According to hybrid DFT (HSE06), Ba2CdAs2 [#72] has a theoretical band gap of 1.32 eV.
According to AK13, ordered Ga0.2Al0.8P0.4As0.6 [#160] has a theoretical band gap of 2.46 eV.